First-principles data

Q: What does HSE06 on r2SCAN geometries give for a Zn atom (bonded to 4 O; 2.66 Å from the defect) at interstitial H (charge -1; as H on metal; nearest metals Ga at 1.6 Å, In at 2.3 Å, Zn at 2.7 Å, Ga at 3.0 Å and Ga at 3.0 Å) in amorphous InGaZnO4 of low density (4.75 g/cm³) (remark: such values missed their lab check; a learned potential made the glass; usually not the lowest form at this charge; includes a lasting rearrangement of the glass)?
A: The ⁶⁷Zn NQCC (C_Q) is -15.4 MHz.